Computed values

Task: estimate the DFT (r2SCAN) result for B₃Mo₅ [I4/mcm, no. 140].
Answer: spectral bandwidth of optical hyperbolicity 0.00 eV, chroma C* 8, CIE 1976 lightness (L*) 78, red–green coordinate a* 3, yellowness (b*) 7 and smallest principal value of ħω_p 5.47 eV

Q: What does DFT (r2SCAN) give for Ba₂IrO₅(001) [Pnma, no. 62]?
A: The E_vac − E_VBM is 3.37 eV.

Q: What does G0W0@r²SCAN give for chalcopyrite MgP₂Sn?
A: The electron energy at the onset of rapid impact ionization from G0W0 is 5.19 eV, the calculated G0W0 band gap used for the impact ionization rates is 2.32 eV and the G_0W_0 lifetime τe at E − E_CBM = 15 eV is 0.45 fs.

Q: What does DFT (r2SCAN) give for Zn2SnO4 [P4122]?
A: The density ρ is 6.42 g/cm^3, the energy relative to competing phases is 8 meV/atom and the cohesive energy of the solid is 4.24 eV/atom.
As measured, Zn2SnO4 (spinel, Fd-3m) has a density of 6.393 g/cm³ (X-ray density).

Task: estimate the r²SCAN+U, with HSE06's ε∞ result for MgNiP2O7 [C2].
Answer: largest squared coupling factor of the longitudinal thickness mode 0.3 %, maximum longitudinal piezoelectric voltage coefficient 33.4 mV m/N, highest thin-film figure of merit for energy harvesting (e31,f²/ε) 2.9 GPa and maximum thickness-shear mode (TSM) coupling k² 2.2 %

Task: estimate the r²SCAN+U result for CuMnVO4 [Cmcm].
Answer: density ρ 4.79 g/cm^3 and energy relative to competing phases 25 meV/atom

Task: estimate the r²SCAN, of the electrons alone, at long wavelengths result for calcium ferrite-type strontium indate.
Answer: refractive index 2.045 and n_max − n_min 0.047

Task: estimate the strained cells' stresses (r²SCAN) result for double perovskite Ba₂InO₆Sb.
Answer: P-wave modulus M as provided to AMSET 270 GPa

Q: What does r²SCAN+rVV10 give for K₂Te₃ (potassium tritelluride) [Pnma, no. 62]?
A: The magnetic moment is 0.00 Bohr magnetons per atom.

Q: What does DFT (r2SCAN) give for AlSiCN [Pmn21]?
A: The density ρ is 3.24 g/cm^3, the energy relative to competing phases is 53 meV/atom and the cohesive energy of the solid is 6.08 eV/atom.

Q: What does r²SCAN+rVV10 give for Ag₂CdSSnTe₃(130) [Cm, no. 8]?
A: The specific surface energy is 0.43 J m⁻².

Q: What does r²SCAN, for the best-conducting or the mean polarisation give for Co₃Ge₄Zr₂ [Cmce, no. 64] (remark: above a zero of ε1 at 0.68 eV that is too damped to count)?
A: The ħω_p of the lowest plasmon (most conductive polarisation or polarisation average) is 18.98 eV.

Task: estimate the DFT (r2SCAN) result for RhTiZn [P4/nmm, no. 129].
Answer: magnetic moment 0.00 Bohr magnetons per atom

Q: What does r²SCAN+U give for MgO₄Ti₂ [P4₁, no. 76]?
A: The bulk modulus B0 is 162 GPa.

Task: estimate the DFT (r2SCAN) result for AlCuNb [Amm2, no. 38].
Answer: formation enthalpy -0.33 eV/atom

Q: What does r²SCAN+rVV10 give for As₃GeMgRh₆ [P6̄m2, no. 187]?
A: The volume is 15.0 Å^3/atom.

Task: estimate the Boltzmann equation in the hybrid HSE06 result for ordered Sc₃.₅In₁.₅N [I4/mmm, no. 139] (temperature: 300).
Answer: average frequency-normalised phonon broadening at room temperature at the HSE06 level 0.7 %

Q: What does DFT (r2SCAN) give for LaVN3 [P1]?
A: The bulk modulus B0 is 130 GPa.

Q: What does DFT (r2SCAN) give for anti-K2NiF4-type Bi₂Ca₄O?
A: The high-frequency dielectric constant ε∞ (r2SCAN) is 8.69.

Task: estimate the hybrid DFT (HSE06) result for CuDyOSe [P4/nmm, no. 129] (remark: 4f levels left out).
Answer: calculated lowest direct bandgap 2.40 eV and calculated Eg (with SOC) 2.33 eV

Q: What does DFT (r2SCAN) give for B1 yttrium mononitride?
A: The bulk modulus B0 is 170 GPa.

Task: estimate the r²SCAN+U, with HSE06's ε∞ result for CdNiO₇P₂ [C2, no. 5].
Answer: highest Γ-point phonon frequency including LO–TO splitting 1219 cm⁻¹

Q: What does DFT (PBEsol) give for L21 FeRu₂Si(331)?
A: The specific surface energy is 2.78 J m⁻².

Task: estimate the r²SCAN+rVV10 result for Hg3WO6 [P-1].
Answer: bulk modulus B0 63 GPa

Q: What does DFT (PBEsol) give for Sc₅Se₄Si [I4/m, no. 87]?
A: The density ρ is 4.79 g/cm^3, the energy relative to competing phases is 14 meV/atom and the DOS at the Fermi level is 0.46 per eV per atom.

Task: estimate the phonons alone in r²SCAN, at 300 K result for C₄Nb₄Ta [I4/m, no. 87].
Answer: r2SCAN electron mean free path at room temperature 4.9 nm

Q: What does Boltzmann equation in r²SCAN, with Ti's mass set to 5 give for Ti2SnO6 [P-31m] (temperature: 300, mass of: Ti, mass: 5.0)?
A: The average lattice thermal conductivity at room temperature (BTE, r2SCAN) with the atomic mass of one element changed is 11.41 W/mK, the largest eigenvalue of κ_lat (r2SCAN, phonon BTE, T = 300 K, one element's mass altered) is 11.60 W/mK, the lowest directional κL at room temperature (r2SCAN, phonon BTE, mass of one element altered) is 11.32 W/mK, the lattice thermal conductivity anisotropy κ_max/κ_min at room temperature with one element's mass changed (BTE, r2SCAN) is 1.03, the isotopically pure average lattice thermal conductivity at room temperature (r2SCAN, BTE, one element's mass changed) is 11.57 W/mK and the mean phonon Γ/ω at room temperature (r2SCAN BTE, atomic mass of one species altered) is 4.78 %.

Q: What does DFT (r2SCAN) give for CoFe₃Nb₂ [P6₃/mmc, no. 194]?
A: The average interband ε2 from 800 to 2500 nm is 49.9, the volume-normalized absorption cross-section of a small spherical particle in water, averaged over λ = 700–1350 nm is 3.8 μm² per μm³ and the volume-normalized absorption cross-section of a small spherical particle in water, averaged over λ = 400–700 nm is 11.2 μm² per μm³.

Task: estimate the DFT (r2SCAN) result for Cu₃Si₂Sr [P6/mmm, no. 191] (spin-orbit: if heavy).
Answer: logarithmic average phonon frequency ω_log in r2SCAN, including any spin-orbit correction 16.0 meV, clean-limit London penetration depth (r2SCAN, with any spin-orbit correction) 43 nm, ξ_clean (r²SCAN, incl. spin-orbit coupling correction, if any) 372 nm, relative spread of the superconducting gap over the Fermi surface (r2SCAN, with any SOC correction) 77 % and electron–phonon coupling constant times mean square phonon energy 246.1 meV²

Task: estimate the DFT (r2SCAN) result for hexagonal Y2O2S [P-3m1].
Answer: volume 16.4 Å^3/atom

Task: estimate the r²SCANh result for weberite-type La₃O₇Ta.
Answer: electronic part of the relative permittivity (εel) 4.26, lowest optical phonon frequency ω_opt(Γ) -35 cm⁻¹ and highest Γ-point phonon frequency including LO–TO splitting 855 cm⁻¹

Task: estimate the r²SCAN+rVV10 result for the (100) surface of GaSb (gallium antimonide).
Answer: specific surface energy 0.88 J m⁻²